{"formula": "Co2NiAl5", "sg": "I4mm", "case": "(100) surface, 9.9 Å film", "xc": "r2SCAN", "mean nearest-neighbor separation [Å]": 2.433, "height difference between the highest and lowest nuclei in the film [Å]": 8.557, "separation of the closest pair of atoms [Å]": 2.332}
{"formula": "LaRhGeO", "sg": "P4/nmm", "case": "(100) surface, 10.3 Å film", "xc": "r2SCAN", "mean nearest-neighbor separation [Å]": 2.355, "height difference between the highest and lowest nuclei in the film [Å]": 8.378, "separation of the closest pair of atoms [Å]": 2.288}
{"formula": "NbIr", "sg": "P4/mmm", "case": "(101) surface, 4.6 Å film", "xc": "r2SCAN", "mean nearest-neighbor separation [Å]": 2.624, "height difference between the highest and lowest nuclei in the film [Å]": 2.484, "separation of the closest pair of atoms [Å]": 2.624}
{"formula": "FeCo2", "sg": "C2/m, No. 12", "case": "(001)-oriented surface, 4.0 Å thick film", "xc": "PBEsol", "mean nearest-neighbor separation [Å]": 2.318, "height difference between the highest and lowest nuclei in the film [Å]": 2.013, "separation of the closest pair of atoms [Å]": 2.301}
{"formula": "Hf2NbAl", "sg": "Cmcm, No. 63", "case": "(010)-oriented surface, 14.8 Å thick film", "xc": "r2SCAN", "mean nearest-neighbor separation [Å]": 2.865, "height difference between the highest and lowest nuclei in the film [Å]": 12.78, "separation of the closest pair of atoms [Å]": 2.818}
{"formula": "MnPtGe", "sg": "P-6m2, No. 187", "case": "(11-20)-oriented surface, 4.2 Å thick film", "xc": "PBEsol", "mean nearest-neighbor separation [Å]": 2.559, "height difference between the highest and lowest nuclei in the film [Å]": 2.537, "separation of the closest pair of atoms [Å]": 2.495}
{"formula": "Ti4InC2P", "sg": "P-6m2", "case": "(11-20) surface, 7.8 Å film", "xc": "r2SCAN", "mean nearest-neighbor separation [Å]": 2.217, "height difference between the highest and lowest nuclei in the film [Å]": 7.058, "separation of the closest pair of atoms [Å]": 1.979}
{"formula": "Ta3V2Mo3", "sg": "Immm, No. 71", "case": "(010)-oriented surface, 11.2 Å thick film", "xc": "r2SCAN", "mean nearest-neighbor separation [Å]": 2.644, "height difference between the highest and lowest nuclei in the film [Å]": 9.004, "separation of the closest pair of atoms [Å]": 2.529}
{"formula": "Mg4ZnIn5", "sg": "P4/mmm", "case": "(110) surface, 4.5 Å film", "xc": "r2SCAN", "mean nearest-neighbor separation [Å]": 3.046, "height difference between the highest and lowest nuclei in the film [Å]": 2.500, "separation of the closest pair of atoms [Å]": 2.866}
{"formula": "LaYCrN4", "sg": "P21/m", "case": "(100) surface, 10.5 Å film", "xc": "r2SCAN", "mean nearest-neighbor separation [Å]": 1.906, "height difference between the highest and lowest nuclei in the film [Å]": 9.909, "separation of the closest pair of atoms [Å]": 1.698}
{"formula": "Mn2AlSi", "case": "(100)-oriented slab, ~8 Å thick, indexed on the ordered crystal's axes, outermost Al replaced by Ga", "xc": "PBEsol", "mean nearest-neighbor separation [Å]": 2.499, "z_max − z_min of the atomic positions [Å]": 6.279, "distance from a substituent to the closest unsubstituted atom of the slab [Å]": 2.558}
{"formula": "YFeCrSi2", "sg": "I-4m2", "case": "(100) surface, 5.8 Å film", "xc": "PBEsol", "mean nearest-neighbor separation [Å]": 2.418, "height difference between the highest and lowest nuclei in the film [Å]": 3.990, "separation of the closest pair of atoms [Å]": 2.235}